Simulation summary

PBEsol on HSE06 geometries run on rutile SnO2 in P42/mnm, Sc on the Sn site, charge +1, spin 1, about C2v symmetry, nucleus: Sn with 6 O at 2.04 to 2.07 Å, 4.73 Å from the atom with the most spin, mean of 2 alike (remark: not a gapped ground state in this method; the isotropic part lacks core polarization) finished: Fermi contact term of the ¹¹⁹Sn hyperfine interaction = 14.7 MHz, anisotropic ¹¹⁹Sn hyperfine coupling constant b (A∥ = a + 2b) = 0.15 MHz